## a-InZnO (In:Zn = 5:1), O atom (bonded to 4 In; 2.46 Å from the defect) at an O vacancy holding one H (charge +1; as H on metal; the missing O was bonded to 4 In; nearest metals In at 2.0 Å, In at 2.4 Å, In at 2.4 Å, In at 2.9 Å and In at 3.4 Å)
DFT-r2SCAN results
remark: such values missed their lab check; a learned potential made the glass; the sign means little, as η is near 1
NQCC C_Q for ¹⁷O: -1.80 MHz
asymmetry parameter η of the electric field gradient tensor: 0.98

## diffusion of the pair of substitutional As and a vacancy on Si sites along the (112)[1-10] symmetric tilt grain boundary in C11b WSi2
DFT-PBEsol results
remark: not checked against measurements
ΔE$_{seg}$ (reference: same defect in bulk WSi$_{2}$, negative = segregation favored): -1.89 eV